DFT results

crystal, symmetry, method, result
C13H13BrCuN2O2, P-1, r2SCAN+rVV10, electron effective mass for density of states calculations 15 mₑ; NC (300 K) 1.4e+21 cm^-3; energy of the next same-spin conduction band above the lowest conduction band 0.25 eV; hole mass 45 mₑ; DOS effective mass m*_DOS (holes) 14 mₑ; NV (300 K) 1.4e+21 cm^-3
Sc2PdGa3, Fmmm, r²SCAN, theoretical band gap 0.00 eV